DFT results

Compound; Case; Theory; Remark; Result
isolated neutral Sc–Ti atom pair; lowest state found, E(AB) − E(A) − E(B); scalar-relativistic LDA; not checked against measurements; "pair potential V(r) at r = 0.2 Å 8834.1 eV; pair potential V(r) at r = 0.25 Å 5551.4 eV; pair potential V(r) at r = 0.3 Å 3635.9 eV; pair potential V(r) at r = 0.35 Å 2457.8 eV; pair potential V(r) at r = 0.4 Å 1709.6 eV; pair potential V(r) at r = 0.45 Å 1228.9 eV"
an isolated pair of neutral Mo and Re atoms; lowest electronic state found, relative to the separate atoms; scalar-relativistic ωB97M-V; "not checked against measurements; lacks spin-orbit coupling, which matters here"; "pair potential V(r) at r = 1.8 Å 0.007 eV; pair potential V(r) at r = 2 Å -1.480 eV"
isolated neutral Cu–Ta atom pair; lowest state found, E(AB) − E(A) − E(B); scalar-relativistic PBE0; not checked against measurements; "pair potential V(r) at r = 0.8 Å 407.6 eV; pair potential V(r) at r = 0.9 Å 238.2 eV"
isolated neutral Ba–Re atom pair; lowest state found, E(AB) − E(A) − E(B); scalar-relativistic PBE0; not checked against measurements; "pair potential V(r) at r = 0.9 Å 509.9 eV; pair potential V(r) at r = 1 Å 321.5 eV; pair potential V(r) at r = 1.1 Å 204.3 eV"
isolated neutral Li–Au atom pair; lowest state found, E(AB) − E(A) − E(B); scalar-relativistic CCSD(T); not checked against measurements; "pair potential V(r) at r = 0.4 Å 744.1 eV; pair potential V(r) at r = 0.45 Å 533.3 eV; pair potential V(r) at r = 0.5 Å 390.1 eV; pair potential V(r) at r = 0.6 Å 220.7 eV; pair potential V(r) at r = 0.7 Å 131.8 eV; pair potential V(r) at r = 0.8 Å 81.17 eV"
isolated neutral O–Ag atom pair; lowest state found, E(AB) − E(A) − E(B); scalar-relativistic PBE0; not checked against measurements; "pair potential V(r) at r = 0.2 Å 7129.5 eV; pair potential V(r) at r = 0.25 Å 4422.8 eV; pair potential V(r) at r = 0.3 Å 2882.6 eV; pair potential V(r) at r = 0.35 Å 1972.9 eV; pair potential V(r) at r = 0.4 Å 1408.8 eV; pair potential V(r) at r = 0.45 Å 1032.0 eV"
isolated neutral B–Au atom pair; lowest state found, E(AB) − E(A) − E(B); scalar-relativistic CCSD(T); not checked against measurements; "pair potential V(r) at r = 1.1 Å 24.26 eV; pair potential V(r) at r = 1.2 Å 13.23 eV; pair potential V(r) at r = 1.3 Å 6.335 eV; pair potential V(r) at r = 1.4 Å 1.998 eV; pair potential V(r) at r = 1.5 Å -0.694 eV; pair potential V(r) at r = 1.6 Å -2.309 eV"
isolated neutral Al–Sb atom pair; lowest state found, E(AB) − E(A) − E(B); scalar-relativistic PBE0; "not checked against measurements; the basis may hold a barely bound electron too tightly"; pair potential V(r) at r = 0.4 Å 2349.2 eV